Calculated properties

r²SCAN+rVV10 predicts that the etch step (*O)2SiCl2 + HCl(g) + H2O(g) → (*O)SiCl3 + *OH + H2O(g) (HCl breaking the Si-O back bond, with H2O as the proton's relay; once the site has reacted with 1 HCl) on amorphous SiO2 surface with a coverage of 4.1 OH/nm² (at the Si that starts bonded to O at 1.60, O at 1.61, Cl at 2.02 and Cl at 2.04 Å, whose 1.61 Å bond breaks, 1.45 nm² cell) (remark: not checked against measurements; a proton is already shared or passed in the adsorbed state; one patch of a glass that a learned potential made; one site of one small amorphous model; the surface is metastable, as it has a lower form) has a co-adsorption energy of both molecules before reaction (negative if bound) of -1.27 eV.

HSE06-D3(BJ)//r²SCAN+rVV10 predicts that the reaction N-GaMe2* + NH3 + NH3 → N-GaMe(NH2)* + CH4 + NH3 (co-reactant's ligand exchange; following N-H* + GaMe3 → N-GaMe2* + CH4; the grafted Ga is bonded to one N and one NH2 of the surface) on β-Si3N4(0001) (NH2: 6.0/nm², NH: 6.0/nm²) (1.50 nm² cell) (remark: not checked against measurements) has a co-adsorption energy of both molecules before reaction (negative if bound) of -0.85 eV, a reaction energy (from the separated reactants to the separated products, at the best site found) of -0.85 eV and a reaction energy (from the separated reactants to the adsorbed products, before desorption) of -0.89 eV.

rev-vdW-DF2//r²SCAN+rVV10 gives the etch step (*Ge)GeF3 + HF(g) + HF(g) → *GeH + GeF4(g) + HF(g) (HF breaking the last Ge-Ge back bond, with a second HF as the proton's relay; once the site has reacted with 2 HF) on Ge(111) with a monolayer of H (one on each outermost Ge atom) (1.25 nm² cell) (remark: not checked against measurements) a co-adsorption energy of both molecules before reaction (negative if bound) of -0.82 eV and a reaction energy (from the separated reactants to the separated products, at the best site found) of 0.35 eV.

HSE06-D3(BJ)//r²SCAN+rVV10 gives the etch step (*NH)(*O)SiF2 + HF(g) + H2O(g) → (*O)SiF3···*NH2 + H2O(g) (HF adding across the Si-N back bond, with H2O as the proton's relay; once the site has reacted with 1 HF) on amorphous Si2N2O with 1.7 NH2, 3.4 OH and 3.4 NH per nm² (at the Si that starts bonded to F at 1.58, F at 1.60, O at 1.62 and N at 1.68 Å, 1.18 nm² cell) (remark: not checked against measurements; one patch of a glass that a learned potential made; one site of one small amorphous model; the surface is metastable, as it has a lower form) a co-adsorption energy of both molecules before reaction (negative if bound) of -1.58 eV.

r²SCAN+rVV10 gives the etch step *GeF2 + *O + HF(g) + HF(g) → *GeF2-F + *O-H + HF(g) (HF splitting its H-F bond over GeF2 and O, with a second HF as the proton's relay) on fluorinated (110) surface of rutile GeO2, with terminal and bridging F at 5.6 and 5.6 nm⁻² respectively (at a site with one Ge that starts bonded to O at 1.84, O at 1.84, O at 1.86, O at 1.86, F at 1.92 and F at 1.92 Å, 1.07 nm² cell) (remark: not checked against measurements; sensitive to the slab's thickness) a co-adsorption energy of both molecules before reaction (negative if bound) of -0.75 eV.